{"formula": "V2Ni7", "sg": "C2/m", "xc": "BLYP", "near-Fermi-level density of states (DOS, window half-width ≈ 0.2 eV) [states/eV per atom]": 0.993}